With PBEsol ΔSCF on r2SCAN+rVV10 geometries, we obtain for an O atom (bonded to C and Hf; one of 4 alike) of intact adsorbed Hf(OEt)4 on α-cristobalite SiO2(101) with 4.9 single silanols per nm² (coverage 0.61 per nm²) (remark: not checked against measurements; at best metastable, as a reacted form is lower) a core-level O 1s binding-energy shift (relative to O bonded to C and Hf in gaseous Hf(OEt)4) of 0.00 eV.
With r2SCAN on HSE06 geometries, we obtain for the (H_{i}–Si_{Hf}) defect complex in monoclinic hafnium oxide (charge 0, spin 1/2, about C1 symmetry, nucleus: O with 3 Hf at 2.10 to 2.18 Å, 2.55 Å from the atom with the most spin) (remark: this charge is never the stable one) a quadrupolar coupling constant χ of oxygen-17 of 0.94 MHz and a Voronoi spin population of the atom of 0.038 electrons.